Formula, Space group, Case, Method, Remark, Result
tetragonal CaAuBi2, I4/mmm, -, r2SCAN, -, formation energy -0.48 eV atom⁻¹
Hf2S3Te, C2/m, "sheet, 4 layers", rev-vdW-DF2, -, EA 5.07 eV
cubic Sc2CoGa(110), Fm-3m, 6.8 Å thick, PBEsol+SOC, not the ground state, density of states within about 0.2 eV of the Fermi energy 0.923 states/eV per atom; maximum spin magnetic moment on a single atom 0.915 μB; magnitude of the largest atomic orbital magnetic moment 0.056 μB
trigonal RhPd2In6(11-20), P-3m1, 8.9 Å thick, HSE06, -, calculated band gap 0.00 eV
orthorhombic RbO2Cl, Cmcm, -, MACE-MPA-0 (machine-learned potential), -, average volume per atom 21.3 Å3/atom
Mg2HfO4, C2/m, "(100) surface, 21.1 Å film", r²SCAN+rVV10, -, IP 6.61 eV
tetragonal Ba2Sr2Cu, P4/mmm, "neutral native Cu interstitial (Cu(i)), 30-atom host supercell", r2SCAN, -, largest host-atom relaxation distance 0.086 Å
rhombohedral Hf2Ta2V3C7, R3m, "Ti replacing vanadium (Ti(V)) (site 3 of 3), 11.1% Ti doping", v2-sregTM, -, density of states within about 0.4 eV of the Fermi energy 0.366 states/eV per atom
Al5PAsSb3, R3m, "Si substituting for Al (next to 3 P and 1 Sb), 1 in 20", HISS, -, calculated occupied-unoccupied gap 0.000 eV
triclinic Sn3Te2S2, P-1, -, SOGGA, -, density of states within about 0.4 eV of the Fermi energy 0.376 states/eV per atom
rhombohedral YPdAu4, R3m, "In replacing Au (InAu) (6-fold site), on 1 of 16 sublattice sites", r²SCAN+SOC, -, density of states within about 0.4 eV of the Fermi energy 0.416 states/eV per atom
orthorhombic MgPb2SSe2(010), Imm2, 8.8 Å thick, HSE06, -, EA 3.26 eV
orthorhombic V3W2Mo3, Immm, -, HSE06, -, calculated band gap 0.00 eV
Ru2NiAl2, I4mm, "(110) surface, 8.3 Å film", PET-OMat-S (machine-learned potential), -, surface energy 1.87 J/m²
trigonal Pt2Ge, P31m, "Rh replacing Ge (RhGe) (site 1 of 2), on 1 of 9 sublattice sites", HSE06, -, density of states within about 0.4 eV of the Fermi energy 0.350 states/eV per atom
tetragonal Cs5CuO2Te, P4/mmm, "Hg replacing Cu (HgCu), on 1 of 4 sublattice sites", HSE06, -, calculated maximum gap around the Fermi energy 1.337 eV; total magnetization of the cell 1 μB; maximum spin magnetic moment on a single atom 0.040 μB